We ran r2SCAN+rVV10//rev-vdW-DF2 on Si2Cl6(ads) → SiCl2SiCl3(ads) + Cl(ads) on Si-terminated CoSi2(111), iPr-amd-precovered at 1.3 nm⁻² (1.49 nm² cell, iPr-amd: N,N'-diisopropylacetamidinate) (remark: the same calculation in rev-vdW-DF2 missed its lab check on clean surfaces' barriers) and found that its activation barrier from the adsorbed reactant is 0.62 eV and its energy of the transition state relative to the gas-phase reactant is 0.07 eV.
When CHNH2* → CHNH* + H*, Al/Cu-terminated θ-CuAl2(101) is calculated with r2SCAN+rVV10//rev-vdW-DF2 (remark: the same calculation in rev-vdW-DF2 missed its lab check), the activation barrier from the adsorbed reactant is 1.06 eV.
When the dissociation of adsorbed CH3CH2OH into adsorbed CH2CH2OH and H on CH2CHCH2-precovered Ru(0001) (2.9 CH2CHCH2 per nm²) (slab area 1.02 × 10⁻¹⁴ cm² per cell) is calculated with RPBE//rev-vdW-DF2 (remark: the reactant is unbound in this method, so this means little), the activation barrier from the adsorbed reactant is 1.34 eV.
When Ta(CH3)3Cl2(ads) → Ta(CH2)(CH3)2Cl2(ads) + H(ads) on TaSi2(10-12) (Si termination, I precoverage 6.5 nm⁻²) (slab area 1.53 × 10⁻¹⁴ cm² per cell) is calculated with optB88-vdW//rev-vdW-DF2 (remark: the same calculation in rev-vdW-DF2 missed its lab check on clean surfaces' barriers; the surface itself rearranges; an adsorbed state may be short-lived; the layer rearranges into a higher form than its reference, and a lower one may exist; the search may have missed a lower arrangement of the layer), the activation barrier from the adsorbed reactant is 2.46 eV.
When the Al(CH3)3I* → Al(CH3)3* + I* step on the (001) face of Al/Cu-terminated η2-CuAl, indexed with b < c < a is calculated with r2SCAN+rVV10//rev-vdW-DF2 (remark: the same calculation in rev-vdW-DF2 missed its lab check; only an estimate, as no saddle converged), the activation barrier from the adsorbed reactant is 0.48 eV.
We ran optB88-vdW//rev-vdW-DF2 on SiHI2* → SiHI* + I* on the Si-terminated Mo5Si3(110) surface (remark: the same calculation in rev-vdW-DF2 missed its lab check) and found that its activation barrier from the adsorbed reactant is 0.47 eV.
When the reaction H2* → 2 H* on Si-terminated IrSi(011) (axes b < a < c) precovered with 12.7 H per nm² (slab area 1.57 × 10⁻¹⁴ cm² per cell) is calculated with RPBE//rev-vdW-DF2 (remark: DFT didn't follow the whole path), the activation barrier from the adsorbed reactant is 0.30 eV, the reverse activation barrier from the separately adsorbed products is 0.56 eV and the energy of the transition state relative to the gas-phase reactant is 0.33 eV.
We ran RPBE//rev-vdW-DF2 on the reaction Rh(acac)3* → Rh(acac)2* + acac* on Rh(211) predosed with 1.1 acac per nm² (1.78 nm² cell, acac: acetylacetonate) (remark: DFT didn't follow the whole path; the reactant is unbound in this method, so this means little) and found that its activation barrier from the adsorbed reactant is 1.96 eV.
When the reaction Ru(acac)2(CO)2* → Ru(CH3C(O)CC(CH3)O)(acac)(CO)2* + H* on Ru/Si-terminated CsCl-type RuSi(110) (acac: acetylacetonate) is calculated with RPBE//rev-vdW-DF2 (remark: the reactant is unbound in this method, so this means little), the activation barrier from the adsorbed reactant is 1.42 eV.
When the reaction Ti(C6H6)2* → Ti(C6H6)* + C6H6* on Si-terminated C54-TiSi2(111) precovered with 1.7 C6H6 per nm² (1.82 nm² cell) is calculated with optB88-vdW//rev-vdW-DF2 (remark: the same calculation in rev-vdW-DF2 missed its lab check on clean surfaces' barriers; the path may rise further; only an estimate, as no saddle converged), the activation barrier from the adsorbed reactant is 0.86 eV.
We ran r2SCAN+rVV10//rev-vdW-DF2 on the reaction Mo(N(CH3)2)4* → Mo(N(CH3)2)3* + N(CH3)2* on Si-terminated tetragonal MoSi2(112) precovered with 4.8 I per nm² (slab area 1.65 × 10⁻¹⁴ cm² per cell) (remark: the same calculation in rev-vdW-DF2 missed its lab check on clean surfaces' barriers; includes a transfer of charge that depends on the cell, and is probably overstated; the surface itself rearranges; the layer rearranges into a higher form than its reference, and a lower one may exist; only an estimate, as no saddle converged) and found that its activation barrier from the adsorbed reactant is 1.40 eV.
We ran r2SCAN+rVV10//rev-vdW-DF2 on the reaction CNH2* → NH2* + C* on Al-terminated D023-ZrAl3(110) (remark: the same calculation in rev-vdW-DF2 missed its lab check) and found that its activation barrier from the adsorbed reactant is 0.62 eV.
When cleavage of WOF4* into WOF3* + F* on a tetragonal WSi2(112) slab terminated by Si and pre-covered by 4.8 CH3 per nm² (slab area 1.24 × 10⁻¹⁴ cm² per cell) is calculated with r2SCAN+rVV10//rev-vdW-DF2 (remark: the same calculation in rev-vdW-DF2 missed its lab check on clean surfaces' barriers; the layer rearranges into a higher form than its reference, and a lower one may exist), the activation barrier from the adsorbed reactant is 1.38 eV and the energy of the transition state relative to the gas-phase reactant is 0.98 eV.
We ran r2SCAN+rVV10//rev-vdW-DF2 on W(CO)4(a) → W(CO)3(a) + CO(a) on the tungsten (110) surface (remark: the same calculation in rev-vdW-DF2 missed its lab check; a ligand is bound by another atom than usual) and found that its activation barrier from the adsorbed reactant is 1.05 eV.
When CHC(O)CC(CH)O(a) → CHC(O)CCO(a) + CH(a) on the iridium (100) surface is calculated with optB88-vdW//rev-vdW-DF2 (remark: the same calculation in rev-vdW-DF2 missed its lab check), the activation barrier from the adsorbed reactant is 0.82 eV.
We ran r2SCAN+rVV10//rev-vdW-DF2 on the SiH3Cl* → SiH3* + Cl* step on Si-terminated NiSi2(111) at a CH2CHCH2 precoverage of 5.2 nm⁻² (slab area 1.15 × 10⁻¹⁴ cm² per cell) (remark: the same calculation in rev-vdW-DF2 missed its lab check on clean surfaces' barriers; the surface itself rearranges; the layer has a lower arrangement that the search missed; the layer rearranges into a higher form than its reference, and a lower one may exist; the search may have missed a lower arrangement of the layer; only an estimate, as no saddle converged) and found that its activation barrier from the adsorbed reactant is 2.25 eV and its reverse activation barrier from the separately adsorbed products is 2.92 eV.